First-principles data

[DFT (r2SCAN)] cubic ZrY3O (Pm-3m, No. 221): energy of formation = -1.16 eV per atom
[DFT (r2SCAN)] tetragonal AuCo3Fe8 (P4/nmm, No. 129): energy of formation = -0.11 eV per atom
[DFT (r2SCAN)] monoclinic ULi5S5 (C2/m, No. 12): energy of formation = -1.54 eV per atom
[DFT (r2SCAN)] rhombohedral AgCaI3 (R-3, No. 148): energy of formation = -1.22 eV per atom
[DFT (r2SCAN)] trigonal Sc2SCl2 (P-31m, No. 162): energy of formation = -2.22 eV per atom
[r2SCAN+U] monoclinic WTiO5 (P21/c, No. 14): energy of formation = -2.64 eV per atom
[hybrid DFT (HSE06)] trigonal Mg8Ca3NaP7S (P3m1, No. 156): energy of formation = -1.06 eV per atom
[r2SCAN+D4] Ga3SiTe2 (R3m): energy of formation = -0.18 eV per atom